{"compound": "Pb₂CdS₃", "space_group": "Imm2, #44", "system": "(100) surface, slab thickness = 10.6 Å", "method": "HISS", "calculated E_gap [eV]": 0.9}
{"compound": "Zr2VS4Te2", "system": "P substituting for Te (next to 2 V and 1 Zr) in a sheet, 1 in 6", "method": "DFT (r2SCAN)", "DOS near EF (about ±0.4 eV) [states/eV per atom]": 0.271, "spin polarization ratio near the Fermi energy [%]": 65.62, "net spin magnetic moment per cell [μB]": 2.68, "largest on-site spin moment [μB]": 1.131}
{"compound": "Ti₂RhNiSb₂", "space_group": "R3m, #160", "system": "(112̄0) surface, slab thickness = 4.2 Å", "method": "hybrid DFT (HSE06)", "remark": "doubtful: it includes the strain energy of another functional's geometry", "surface energy per unit area [J/m^2]": 1.4}
{"compound": "WMo", "space_group": "P4/nmm", "system": "(100) surface, 11.1 Å film", "method": "HSE12s", "remark": "doubtful", "DOS near EF (about ±0.2 eV) [states/eV per atom]": 0.560}
{"compound": "Ag₃Sn", "space_group": "P6₃/mmc, #194", "method": "DFT (r2SCAN)", "remark": "doubtful: the k-mesh, or the interpolation on it, may be too coarse", "lattice parameter along the a axis [Å]": 6.025, "lattice constant c [Å]": 4.804, "nearest-neighbor distance averaged over all atoms [Å]": 2.955, "experiment": "a = 2.98 Å (hcp)"}
{"compound": "Pb₂SeTe", "space_group": "Pmmn, #59", "system": "neutral antisite Pb on the Te sublattice (PbTe), simulation box of 32 atoms", "method": "hybrid DFT (HSE06)", "remark": "doubtful", "net spin magnetic moment per cell [μB]": 2, "largest on-site spin moment [μB]": 0.382}
{"compound": "Ta₂GaC MAX phase", "space_group": "P6₃/mmc, #194", "system": "Ta-site Sn (SnTa), on 1 of 16 sublattice sites", "method": "optB88-vdW", "DOS near EF (about ±0.4 eV) [states/eV per atom]": 0.381}
{"compound": "Sc₃In₃Ga₂N₈", "space_group": "P2/m, #10", "system": "Ga-site Mg (MgGa) (site 2 of 2), on 1 of 4 sublattice sites", "method": "mBEEF", "remark": "doubtful: the cell isn't fully relaxed", "calculated largest eigenvalue gap in the neighborhood of the Fermi level [eV]": 1.683, "calculated occupied-unoccupied gap [eV]": 0.000}
{"compound": "Mg₃Rh₃In", "space_group": "R3̄m, #166", "method": "HSE12s", "bulk modulus B0 [GPa]": 115}
{"compound": "Nb₂Sn₂S₇Se", "space_group": "P3m1, #156", "system": "Nb-site Bi (BiNb) (next to 3 S and 3 Se), on 1 of 6 sublattice sites", "method": "HSE06+D3(BJ)", "energy of substitution [eV]": 3.0}
{"compound": "ZrTa₂Al₄", "space_group": "I4/mmm, #139", "system": "neutral Ta vacancy defect (VTa), 28-atom supercell, referenced to the pure elements", "method": "DFT-PBEsol", "formation energy [eV]": 2.6}
{"compound": "TiCr₂TeS₅", "space_group": "Cm, #8", "method": "PET-OMat-S (machine-learned potential)", "remark": "doubtful: it includes the strain energy of another functional's geometry", "heat of formation [eV per atom]": -0.8}